Calculated properties

formula & case & method & remark & quadrupole coupling C_Q of ⁶⁷Zn [MHz] \\
\hline
non-crystalline In–Ga–Zn oxide with [In]:[Ga]:[Zn] = 1:3:6 & Zn atom (bonded to 4 O; 3.63 Å from the defect) at interstitial H (charge -1; as a hydroxyl; nearest metals Zn at 2.4 Å, Ga at 2.4 Å, Zn at 2.5 Å, Zn at 2.6 Å and Ga at 2.6 Å) & LAK on r2SCAN geometries & such values missed their lab check; a learned potential made the glass; metals trap two of the electrons, and in HSE06 such forms are almost never as stable as charge +1; includes a lasting rearrangement of the glass & -14.6 \\
amorphous In-Zn oxide (In:Zn = 1:2) & Zn atom (bonded to 3 O; 3.99 Å from the defect) at an O vacancy with one H 2.6 Å away (charge -1; as H on metal; the missing O was bonded to 2 In and 1 Zn; the metals nearest to the vacant site are Zn at 1.7 Å, In at 1.7 Å, In at 1.9 Å, In at 3.2 Å and Zn at 3.7 Å) & LAK on r2SCAN geometries & such values missed their lab check; a learned potential made the glass; metals trap two of the electrons, and in HSE06 such forms are almost never as stable as charge +1 & 49.8 \\
amorphous Ga-Zn oxide (Ga:Zn = 1:5) & Zn atom (bonded to 4 O; 3.80 Å from the defect) at interstitial H (charge +1; as a hydroxyl; nearest metals Zn at 2.4 Å, Zn at 2.6 Å, Zn at 3.1 Å, Ga at 3.1 Å and Zn at 3.1 Å) & LAK on r2SCAN geometries & such values missed their lab check; a learned potential made the glass & 16.7 \\
amorphous In-Zn oxide (In:Zn = 1:1) & Zn atom (bonded to 4 O; 3.85 Å from the defect) at an O vacancy holding two H (charge 0; as two H on metals; the missing O was bonded to 3 In and 1 Zn; nearest metals Zn at 1.9 Å, In at 2.1 Å, In at 2.2 Å, In at 2.8 Å and In at 3.0 Å) & LAK on r2SCAN geometries & such values missed their lab check; a learned potential made the glass; the sign means little, as η is near 1 & -17.5 \\
amorphous In-Ga-Zn oxide (In:Ga:Zn = 1:1:4) & Zn atom (bonded to 4 O at 1.93 to 2.13 Å), defect-free, quenched sample 6 & r2SCAN with semicore states & such values missed their lab check; a learned potential made the glass & 30.4 \\